First-principles data

We ran harmonic transition-state theory on optB88-vdW//rev-vdW-DF2 on the reaction Ru(cymene)(tmm)* → Ru(cyclo[C(C(CH3)2)CHCHC(CH3)CHCH])(tmm)* + H* on Ru(0001) precovered with 5.0 H per nm² (1.59 nm² cell, cymene: p-cymene, tmm: trimethylenemethane) (remark: the same calculation in rev-vdW-DF2 missed its lab check on clean surfaces' barriers; the search may have missed a lower arrangement of the layer; may be too fast, as any rise to the separated fragments isn't counted) and found that its 200 °C forward rate constant, log10(k/s⁻¹) is 11.1, its 300 °C forward rate constant, log10(k/s⁻¹) is 11.4 and its 400 °C forward rate constant, log10(k/s⁻¹) is 11.6.
We ran harmonic transition-state theory on rev-vdW-DF2 on the dissociation of adsorbed HCHO into adsorbed CH₂ and O on Mo(110) (remark: this method missed its lab check on barriers) and found that its 200 °C forward rate constant, log10(k/s⁻¹) is 9.3, its 300 °C forward rate constant, log10(k/s⁻¹) is 10.0, its 400 °C forward rate constant, log10(k/s⁻¹) is 10.5, its log10 of the backward rate constant in site⁻¹ s⁻¹ at 300 °C and unit coverages is -4.9 and its log10 of the reaction probability per gas-surface collision at 300 °C is 0.0.
We ran harmonic transition-state theory on RPBE//rev-vdW-DF2 on the reaction Mo(N(CH3)2)3(NH)* → Mo(N(CH3)2)3* + NH* on Mo/N-terminated β-Mo2N(001) and found that its 200 °C forward rate constant, log10(k/s⁻¹) is 3.2, its 300 °C forward rate constant, log10(k/s⁻¹) is 5.0, its 400 °C forward rate constant, log10(k/s⁻¹) is 6.2 and its log10 of the backward rate constant in site⁻¹ s⁻¹ at 300 °C and unit coverages is 1.9.
We ran harmonic transition-state theory on r2SCAN+rVV10//rev-vdW-DF2 on the reaction Rh(Me-amd)(CO)* → Rh(Me-amd)* + CO* on Rh(111) (Me-amd: N,N'-dimethylacetamidinate) (remark: the same calculation in rev-vdW-DF2 missed its lab check on barriers; an earlier saddle may be higher; the slab's lower magnetic state isn't used) and found that its 200 °C forward rate constant, log10(k/s⁻¹) is 6.3, its 300 °C forward rate constant, log10(k/s⁻¹) is 7.6, its 400 °C forward rate constant, log10(k/s⁻¹) is 8.4 and its log10 of the backward rate constant in site⁻¹ s⁻¹ at 300 °C and unit coverages is 13.1.
When the reaction Co(EtCp)* → Co* + (EtCp)* on Si-terminated CoSi2(111) is calculated with harmonic transition-state theory on RPBE//rev-vdW-DF2 (remark: no saddle was found on the path), the 200 °C forward rate constant, log10(k/s⁻¹) is -1.7, the 300 °C forward rate constant, log10(k/s⁻¹) is 1.1, the 400 °C forward rate constant, log10(k/s⁻¹) is 3.1 and the log10 of the backward rate constant in site⁻¹ s⁻¹ at 300 °C and unit coverages is 10.7.
When the decomposition of *CCHCO to *CHC and *CO on CH₃C-modified Ir(111) (CH₃C coverage 4.8 nm⁻²) (1.03 nm² cell) is calculated with harmonic transition-state theory on r2SCAN+rVV10//rev-vdW-DF2 (remark: the same calculation in rev-vdW-DF2 missed its lab check on clean surfaces' barriers), the 200 °C forward rate constant, log10(k/s⁻¹) is 4.6, the 300 °C forward rate constant, log10(k/s⁻¹) is 6.2, the 400 °C forward rate constant, log10(k/s⁻¹) is 7.4 and the log10 of the backward rate constant in site⁻¹ s⁻¹ at 300 °C and unit coverages is 3.0.
When the loss of one H atom from adsorbed HCN to the Al/Ni-terminated NiAl(110) surface, leaving CN* and H* is calculated with harmonic transition-state theory on optB88-vdW//rev-vdW-DF2 (remark: the same calculation in rev-vdW-DF2 missed its lab check on barriers), the 200 °C forward rate constant, log10(k/s⁻¹) is 3.4, the 300 °C forward rate constant, log10(k/s⁻¹) is 5.1, the 400 °C forward rate constant, log10(k/s⁻¹) is 6.4, the log10 of the backward rate constant in site⁻¹ s⁻¹ at 300 °C and unit coverages is 3.7 and the log10 of the reaction probability per gas-surface collision at 300 °C is -1.9.
We ran harmonic transition-state theory on r2SCAN+rVV10//rev-vdW-DF2 on CH₂CN* → CH₂* + CN* on Ni/Si-terminated NiSi(111) (remark: the same calculation in rev-vdW-DF2 missed its lab check on barriers) and found that its 200 °C forward rate constant, log10(k/s⁻¹) is -7.8, its 300 °C forward rate constant, log10(k/s⁻¹) is -4.2, its 400 °C forward rate constant, log10(k/s⁻¹) is -1.6 and its log10 of the backward rate constant in site⁻¹ s⁻¹ at 300 °C and unit coverages is -1.8.